Computed values

pristine platinum (111) substrate, surface Pt atom (bonded to 9 Pt, and to Al of the adsorbate; level with the adsorbate-free surface's top heavy atom; one of 3 alike) beside reacted AlEt3 (split into C2H5Al (on Pt) and 2 × C2H5 (on Pt)), surface coverage 0.94 nm⁻² by r²SCAN+rVV10 (remark: other products may be lower) => shortest bond length Pt-Pt 2.73 Å, longest bond length Pt-Pt 2.88 Å, bond length Pt-Al (to the adsorbate) 2.44 Å